Simulation summary

Formula	Space group	Case	Theory	Remark	Result
TlCeBr6	R-3	-	r2SCAN+rVV10	-	cell volume per atom 33.3 Å^3/atom
Ho2In	P63/mmc	-	r²SCAN	-	volume-specific absorption cross-section σ_abs/V of a small sphere in H₂O (400–700 nm) 19 μm²/μm³; volume-specific absorption cross-section σ_abs/V of a small sphere in H₂O (700–1350 nm) 5.0 μm²/μm³
HfCu3Zn	P21/m	-	r²SCAN	-	reflectivity at 450 nm 49 %; reflectivity at 550 nm 58 %; reflectivity at 633 nm 64 %; reflectivity at 650 nm 65 %
LaNi4Ge2	R-3m	-	r²SCAN	-	E_form -0.46 eV per atom
LaZn2AlGe	P4/nmm	-	r²SCAN	-	La 5d partial density of states at the Fermi level per eV per La atom 0.42; La 4f partial density of states at the Fermi level per eV per La atom 0.099; Zn 3d partial density of states at the Fermi level per eV per Zn atom 0.007; Al 3p partial density of states at the Fermi level per eV per Al atom 0.16; Ge 4s partial density of states at the Fermi level per eV per Ge atom 0.019; Ge 4p partial density of states at the Fermi level per eV per Ge atom 0.098
C7H8AgN3O4	P-1	-	r2SCAN+rVV10 shifted to the HSE06 gap	-	n(589 nm) at 36° from the a axis 1.70; refractive index at 589 nm in a direction 35° from the b axis 1.83; refractive index at 43° from [001] at a wavelength of 589 nm 2.02
La3Ni2In3	P-62m	-	r²SCAN	-	colour parameter L* 79; CIELAB red-green coordinate a* 2; CIELAB yellow-blue coordinate b* 3; CIELAB chroma C* 4
Pr5Ir4Sn10	P4/mbm	-	r²SCAN	-	Pr 5d electron count per atom (filled states) 2.2; normalized first moment of the occupied Pr 5d projected density of states about EF -2.27 eV; Ir 5d electron count per atom (filled states) 8.2; normalized first moment of the occupied Ir 5d projected density of states about EF -2.65 eV; Sn 5s electron count per atom (filled states) 1.4; normalized first moment of the occupied Sn 5s projected density of states about EF -7.64 eV
V5Mo4Rh	P4/mmm	-	r²SCAN	-	average atomic basin volume of vanadium from Bader analysis 10.5 Å³; average atomic basin volume of molybdenum from Bader analysis 17.6 Å³; average atomic basin volume of rhodium from Bader analysis 18.7 Å³
RbTl2MoCl8	P2/m	-	r2SCAN+U+rVV10	-	Rb 4p electron count per atom (filled states) 6.0; normalized first moment of the occupied Rb 4p projected density of states about the VBM -9.69 eV; Tl 6s electron count per atom (filled states) 1.6; normalized first moment of the occupied Tl 6s projected density of states about the VBM -4.23 eV; Tl 6p electron count per atom (filled states) 1.0; Mo 4d electron count per atom (filled states) 4.5
La12In3Sn	P4/mmm	-	r²SCAN	-	average atomic basin volume of lanthanum from Bader analysis 29.8 Å³; average atomic basin volume of indium from Bader analysis 41.1 Å³; average atomic basin volume of tin from Bader analysis 41.8 Å³
YRu2Zn2B	P4/mmm	-	r²SCAN	-	Y 4d partial density of states at the Fermi level per eV per Y atom 0.51; Ru 4d partial density of states at the Fermi level per eV per Ru atom 0.73; Zn 3d partial density of states at the Fermi level per eV per Zn atom 0.017; B 2p partial density of states at the Fermi level per eV per B atom 0.12
Ti2ZnB2	Cmmm	-	r²SCAN	-	DOS(EF) 0.28 per eV per atom
CaRh3GeSi	P-6m2	-	r²SCAN	-	Rh 4d electron count per atom (filled states) 8.5; normalized first moment of the occupied Rh 4d projected density of states about EF -2.70 eV; Ge 4s electron count per atom (filled states) 1.4; normalized first moment of the occupied Ge 4s projected density of states about EF -9.53 eV; Ge 4p electron count per atom (filled states) 2.8; normalized first moment of the occupied Ge 4p projected density of states about EF -3.98 eV
CaCuRhO4	Imma	-	r²SCAN	-	total magnetic moment per atom 0.00 Bohr magnetons per atom
TlMgRu2O8	C2/m	-	r²SCAN	-	DOS(EF) 0.30 per eV per atom
Mg2ZrAg	P4/mmm	-	r²SCAN	-	maximum integrated spin magnetization within an atomic sphere 0.48 μB
TiPdSb	Pnma	-	r²SCAN	-	mean Bader effective charge QB of Ti 1.31 e; mean Bader effective charge QB of Pd -0.68 e; mean Bader effective charge QB of Sb -0.62 e
LiAc2BiO6	P21/c	-	r²SCAN	-	energy spacing of the two uppermost valence bands 0.09 eV
LaPdGa	P-62m	-	r²SCAN	-	elastic shear modulus 30.9 GPa; E 82.6 GPa; lateral contraction ratio ν 0.34; mass per unit volume 8.04 g/cm3; bulk modulus 81.7 GPa; universal anisotropy 0.27
SnV4S8	F-43m	-	HSE	-	calculated direct gap Eg^dir 1.22 eV; calculated fundamental gap including spin–orbit effects 1.19 eV
CsSbSe2	P21/c	-	r2SCAN+rVV10	-	K/G 2.12; speed of longitudinal sound waves 2.52 km/s; shear wave velocity 1.36 km/s; average acoustic velocity 1.51 km/s; Debye temperature 137 K; minimal lattice thermal conductivity (k_min) 0.27 W/mK
Na3Mo(PO4)2	P-3m1	-	r2SCAN+U	-	maximum integrated spin magnetization within an atomic sphere 1.74 μB
HfTi2Nb2	P21/m	-	r²SCAN	-	colour parameter L* 80; CIELAB red-green coordinate a* 4; CIELAB yellow-blue coordinate b* 4; CIELAB chroma C* 5
La5Y5Sc2	C2/m	-	r²SCAN	-	calculated electronic band gap 0.00 eV
Ti5VCo4	P4/mmm	-	r²SCAN	-	DOS(EF) 0.70 per eV per atom
CsRb2TiCl6	Pmmn	-	r2SCAN+U+rVV10	-	E_form -2.13 eV per atom
Mg2CrTiN4	P2/m	-	r²SCAN	-	mean interband ε″ (800–2500 nm) 10
Cu2FeGeS4	I-4	-	r²SCAN	-	total magnetic moment per atom 0.00 Bohr magnetons per atom
Ca3CuGa3Sn2	P-62m	-	r²SCAN	metallic, and in good metals electrons carry most of the heat	K/G 1.55; speed of longitudinal sound waves 4.41 km/s; shear wave velocity 2.60 km/s; average acoustic velocity 2.88 km/s; Debye temperature 303 K; minimal lattice thermal conductivity (k_min) 0.67 W/mK
NaLiIn2I4	P2/m	-	r2SCAN+rVV10	-	calculated electronic band gap 1.78 eV
Ag2Sn3Se4	C2/m	119Sn Mössbauer spectrum	r2SCAN+rVV10	-	average isomer shift relative to CaSnO3 or SnO2 3.66 mm/s